* HfO2, potassium interstitial migration, monoclinic, q=+1: RPA+ on HSE06's orbitals (remark: this method missed its lab check) migration barrier along [0 1 0] 2.39 eV
* BN, bromine interstitial migration, zinc-blende, q=-1: CCSD(T) embedded in RPA+ (remark: this method missed its lab check) migration energy for three-dimensional diffusion 4.02 eV
* cubic GaP [F-43m], diffusion of the Sn_Ga-V_Ga complex, zinc-blende, q=-2: r2SCAN migration barrier in all three dimensions 2.29 eV, highest saddle-point energy for solute jumps 1.80 eV
* cubic MgO [Fm-3m], diffusion of the Li_Mg-V_Mg complex, rock-salt, q=-3: HSE06 (remark: The guest and the vacancy have formal charges of one sign, so they may repel, and be kept together only by the definition) migration barrier in all three dimensions 1.38 eV, highest saddle-point energy for solute jumps 0.88 eV